compound, case, method, remark, result
amorphous InGaZnO_x (In/Ga/Zn molar ratio 1/1/2), "Ga atom (bonded to 4 O; 2.59 Å from the defect) at an O vacancy (charge 0; the missing O was bonded to 2 In and 1 Ga; nearest metals In at 2.0 Å, In at 2.4 Å, Ga at 2.6 Å, Zn at 3.1 Å and In at 3.8 Å)", HSE06 on r2SCAN geometries, such values missed their lab check; a learned potential made the glass, ⁷¹Ga QCC (C_Q) 28.8 MHz
amorphous Ga2O3, "Ga atom (bonded to 4 O; 2.84 Å from the defect) at an O vacancy holding two H (charge +2; as one H on metal and a hydroxyl; the missing O was bonded to 4 Ga; nearest metals Ga at 1.8 Å, Ga at 2.1 Å, Ga at 2.2 Å, Ga at 2.4 Å and Ga at 3.3 Å)", HSE06 on r2SCAN geometries, such values missed their lab check; a learned potential made the glass, ⁷¹Ga QCC (C_Q) -19.1 MHz
amorphous InGaZnO4 generated with a cooling rate of 270 K/ps, "Ga atom (bonded to 5 O; 3.47 Å from the defect) at an O vacancy (charge 0; the missing O was bonded to 2 In and 2 Zn; nearest metals Zn at 1.5 Å, Zn at 1.9 Å, In at 1.9 Å, In at 2.4 Å and Ga at 3.5 Å)", HSE06 on r2SCAN geometries, such values missed their lab check; a learned potential made the glass, ⁷¹Ga QCC (C_Q) 23.5 MHz
amorphous InGaZnO_x (In/Ga/Zn molar ratio 1/3/2), "Ga atom (bonded to 4 O at 1.81 to 1.89 Å) (the higher in coupling of 2 such), defect-free quenched configuration #4", r²SCAN, such values missed their lab check; a learned potential made the glass, ⁷¹Ga QCC (C_Q) 19.3 MHz; EFG tensor asymmetry 0.80
amorphous In-Ga-Zn oxide (In:Ga:Zn = 2:2:1), "Ga atom (bonded to 4 O; 3.79 Å from the defect) at interstitial H (charge +1; as a hydroxyl; nearest metals Zn at 2.4 Å, Zn at 2.4 Å, In at 2.7 Å, In at 3.4 Å and Ga at 3.5 Å)", r²SCAN, such values missed their lab check; a learned potential made the glass, ⁷¹Ga QCC (C_Q) -19.6 MHz; EFG tensor asymmetry 0.64